Calculated properties

Formula	Symmetry	Method	Calculated direct band gap [eV]
Ag2SiS3	Cmc21	DFT-r2SCAN	2.14